{"compound": "WCrMo2B16", "space_group": "P-1, #2", "method": "r²SCAN", "remark": "doubtful: it includes the strain energy of another functional's geometry", "mixing enthalpy with respect to C2/m MoCrB8 and C2/m MoWB8 [meV/atom]": 6.078}